{"formula": "intermetallic CaIrAl3Ga3", "sg": "P4mm, No. 99", "xc": "HSE", "remark": "doubtful: it includes the strain energy of another functional's geometry", "alloy formation enthalpy from the P4/mmm parent compounds CaIrGa6 and CaIrAl6 [meV per atom]": -24.34}
{"formula": "intermetallic CaIrAlGa5", "sg": "P4mm, No. 99", "xc": "DFT-LDA", "remark": "doubtful: it includes the strain energy of another functional's geometry", "alloy formation enthalpy from the P4/mmm parent compounds CaIrGa6 and CaIrAl6 [meV per atom]": 50.99}